Compound & Space group & System & Theory & Remark & Highest phonon wavenumber at q = 0 (without LO–TO splitting) [cm-1] \\
\hline
ordered RbCd$_{0.5}$Hg$_{0.5}$Sb & P$\bar{6}$m2 & - & PET-MAD-S 1.6 (machine-learned potential) & without LO-TO splitting & 161 \\
Be$_{2}$FrBO$_{3}$F$_{2}$ & R32 & -2% isotropic strain within the (0001) plane & DFT (r2SCAN) & without LO-TO splitting & 1347 \\
Zn$_{5}$MgO$_{6}$ & P$\bar{3}$m1 & 12 GPa & DFT-PBEsol & without LO-TO splitting & 636 \\
AlCdScO$_{4}$ & R3m & - & DFT-PBEsol & without LO-TO splitting & 696 \\
Sn$_{3}$S$_{4}$Se$_{2}$ & C2/m & under uniaxial strain of -4.5% in the [010] direction, other dimensions fixed & r2SCAN+D3(BJ) & without LO-TO splitting & 344 \\
stannite-type ZnCu$_{2}$GeTe$_{4}$ & - & - & DFT-PBEsol & without LO-TO splitting & 220 \\
NbCs$_{3}$O$_{2}$S$_{2}$ & Imm2 & - & PET-OMat-S (machine-learned potential) & without LO-TO splitting & 792 \\
CaCdO₂ & P3₁21, No. 152 & on the lattice of SrCdO2 & DFT-PBEsol & without LO-TO splitting & 434 \\
InZr$_{4}$Sc & Cmmm & - & DFT-PBEsol & without LO-TO splitting & 198 \\
Hg$_{3}$S$_{2}$Se & Pmn2$_{1}$ & - & Stillinger-Weber (force field) & without LO-TO splitting & 345 \\
SnPb$_{2}$SeTe$_{2}$ & Imm2 & - & PET-OMat-S (machine-learned potential) & without LO-TO splitting & 113 \\
RhTa & P4/mmm & at the lattice parameters of VRh & HSE12 & without LO-TO splitting & 291 \\